With scalar-relativistic r²SCAN, we obtain for a pair of neutral Li and Fe atoms in vacuum (b = 0 trajectory on the lowest electronic state found, as a function of relative translational energy) (remark: not checked against measurements) a distance of closest approach r_0 at E = 1000 eV of 0.2592 angstrom and a distance of closest approach r_0 at E = 3000 eV of 0.1491 angstrom.
Calculations on the loss of one H atom from adsorbed HN(CH3)2 to the Al/Co-terminated CoAl(110) surface, leaving N(CH3)2* and H* with r²SCAN+rVV10//rev-vdW-DF2 (remark: not checked against measurements; the slab's lower magnetic state isn't used) yield a surface reaction energy ΔE, each adsorbate in its own cell of -0.40 eV.
With ωB97M-V without VV10//ωB97X-D3(BJ), we obtain for gaseous AlCl(NH2)2 (name: diamidochloroaluminium) (remark: not checked against measurements) an average static electronic dipole polarizability of 8.32 Å³.
Calculations on the reaction cyclo[C(C)CCHCHCHCH]* + O* → cyclo[C(C)CCCHCHCH]* + OH* on Ru(10-15) with rev-vdW-DF2 yield a d(C–H) at the transition state for the bond being cleaved of 1.43 angstrom, a length of the forming H-O bond in the transition state of 1.24 angstrom, a ν‡ (magnitude of the imaginary frequency, fixed slab) of 1528 1/cm, a q_Bader(ads) at the TS of -1.88 e and a ΔZPE‡ (forward) of -0.15 eV.
With r²SCAN + transition-state theory with a kT/h prefactor, we obtain for a Si dangling bond (backed by two N and one O) near the interface of Si4O5N2 on Si(001) (4.1 Å into the amorphous Si4O5N2 from interface 1, total charge 0, reaction: Si-H + H′2 → Si-H′ + HH′) (remark: one path at one site in one model; not checked against measurements) a log₁₀ of the forward reaction rate (s⁻¹) including zero-point energy at 125 °C of -11.6, a log₁₀ of the forward reaction rate (s⁻¹) including zero-point energy at 400 °C of -1.3, a log10 k_r (s⁻¹, ZPE-corrected, T = 125 °C) of -25.7 and a log10 k_r (s⁻¹, ZPE-corrected, T = 400 °C) of -9.7.
Calculations on the reaction Ru(CO)3(tmm·H)* + H2 → RuH(CO)3* + tmm·H2 on hydroxylated monoclinic ZrO2(-111), with 4.5 bridging OH per nm², carrying the product of O-H* + Ru(tmm)(CO)3 → O-Ru(CO)3(tmm·H)* (10 Pa gas pressure, 1.33 nm² cell) with transition-state theory on HSE06-D3(BJ)//r²SCAN+rVV10 (remark: not checked against measurements; with estimated vibrations) yield a log10 of the net rate per site in s⁻¹ at 150 °C, ignoring competing reactions of -10.1, a log10 of the net rate per site in s⁻¹ at 250 °C, ignoring competing reactions of -7.7, a log10 of the net rate per site in s⁻¹ at 350 °C, ignoring competing reactions of -6.0 and a log10 of the net rate per site in s⁻¹ at 450 °C, ignoring competing reactions of -4.9.
Calculations on B_Al at the 180° domain wall parallel to (11-20) in hexagonal wurtzite AlN ((11-20) armchair IDB, defect in the 0 charge state, 107 Å² of wall per defect, wall constrained to stay flat while moving) with PBEsol on r²SCAN+rVV10 geometries (remark: not checked against measurements) yield an energy barrier for the domain wall to step through the defect in the easier direction of 1.856 eV, an energy barrier for the domain wall to step through the defect in the harder direction of 1.856 eV, a highest overall energy barrier for domain-wall motion past the defect in the easier direction of 2.067 eV, an overall barrier to wall passage through the defect, higher-barrier direction of 2.067 eV and a total barrier to moving the same area of domain wall with no defect present of 1.873 eV.
With r²SCAN+rVV10, we obtain for wurtzite AlN with Y on 25% of the cation sites, with the dopants confined to every second basal plane (stress-free, Al36Y12N48 cell) a volume per cation of 24.17 Å³, an axial ratio c/a of 1.582 and a mean wurtzite u value of 0.3844.
With rev-vdW-DF2//r²SCAN+rVV10, we obtain for the reaction SiCl4(g) → SiCl3* + Cl* (dissociative adsorption) at the two atoms of one dimer (bare Ge and bare Ge) on 2×1-reconstructed Si(001), otherwise H-terminated (2.36 nm² simulation cell) (remark: r2SCAN+rVV10 missed its lab check on barriers) a transition-state energy relative to the adsorbed state of 0.52 eV, a TS energy vs. separated reactants of 0.11 eV, an activation energy of the reverse reaction of 1.72 eV and an overall energy barrier (largest rise from any state to a later one) of 0.52 eV.
Calculations on CH2OH adsorbed on Ni/Si-terminated NiSi(010) (axes b < a < c) with rev-vdW-DF2 (remark: this method missed its lab check) yield a formation energy w.r.t. CH4(g) + H2O(g) + H2(g) of 0.32 eV.
Calculations on the initial uptake of MoOF4 with no inhibitor on Mo(110) (bare) versus the hydroxylated monoclinic ZrO2(-111) surface (4.5 bridging OH groups per nm²) (precursor gas at 10 Pa) with transition-state theory on rev-vdW-DF2//r²SCAN+rVV10 (no better than guessing on published processes) (remark: this method missed its lab check on sticking probabilities; first steps on ideal surfaces, not a film's selectivity; this approach missed its lab check on selectivity; uptake on Mo(110) may be too high; uptake on ZrO2 may be too high) yield a log10 of the Mo(110)/ZrO2 uptake rate ratio at 250 °C of 0.0, a log10 of the Mo(110)/ZrO2 uptake rate ratio at 400 °C of 0.0 and a log10 of the Mo(110)/ZrO2 uptake rate ratio at 550 °C of 0.0.
Calculations on Al substituting for Co at the coincidence interface of Si-terminated CoSi2(111) with Ru(0001) (one solute per 0.86 nm² of interface, lattice-matched at 7:13 surface cells with a 5.2° twist, mismatch strain of 2% and 2% taken up by Ru) with DFT-PBEsol (remark: the same calculation in r2SCAN missed its lab check; an idealized interface, with no sites tried inside the Ru; the conductor would break within itself first) yield a Rice-Wang change in cleavage work per impurity atom (negative when embrittling), impurity left on the Ru side of the cleaved interface of 0.50 eV.
Calculations on the gas-phase ion-pair formation e⁻ + Si(nPr)(OMe) → Si(nPr)⁺ + OCH3⁻ + e⁻ with CCSD(T)//ωB97X-D3(BJ) (remark: not checked against measurements) yield a thermochemical threshold E_th(0 K) of 9.90 eV.
Calculations on O-site vacancy in 2:1 In:Zn amorphous oxide (cation atomic ratio) (168-atom supercell, sample 5, E_F at the CBM, referenced to ½O2) with DFT-r2SCAN (remark: a learned potential made the glass; not checked against measurements; corrected for the glass's own relaxation) yield a ΔE_f of the most stable configuration among the sites, q = +2 of 1.15 eV.
With transition-state theory on HSE06-D3(BJ)//r²SCAN+rVV10, we obtain for the reaction NH2* → NH* + H* (decomposition of an adsorbed fragment; the group's H moves to a surface C atom that is two bonds from its site) at two neighbouring top atoms (C-NH2 and bare C) on otherwise H-covered (000-1) surface of 4H-SiC (0.98 nm² simulation cell) (remark: r2SCAN+rVV10 missed its lab check on barriers) a common logarithm of the reaction rate constant over the barrier (s⁻¹) at T = 1100 °C of 8.7, a common logarithm of the reaction rate constant over the barrier (s⁻¹) at T = 1350 °C of 9.4 and a common logarithm of the reaction rate constant over the barrier (s⁻¹) at T = 1600 °C of 9.9.
With PBE0-D3(BJ)//ωB97X-D3(BJ), we obtain for gaseous RuMe⁻ (triplet, anion of: methylruthenium) an electronic spin-state splitting E_quintet − E_triplet of 0.33 eV.